Computed values

Hf2TiPt4Sb4 (I-42m)
functional: DFT (r2SCAN)
mean longitudinal polar phonon: 24 meV